First-principles data

DD-r2SCANH with spin-orbit coupling run on Ta₉O₂₅As (I4̄) finished: calculated band gap = 5.18 eV
HSE run on indium sesquioxide (Pbcn) finished: calculated band gap = 2.48 eV [observed: In2O3 (Ia-3): band gap 2.89 eV]
r2SCAN+rVV10 run on PbSnTe₂ (lead tin telluride) (R3̄m) finished: calculated band gap = 0.53 eV
GGA-PBE run on titanium disulphide (P3̄m1) finished: calculated band gap = 0.00 eV [observed: optical gap 0.7 eV (C6 (CdI2 type), 298 K, near-stoichiometric, slightly Ti-rich)]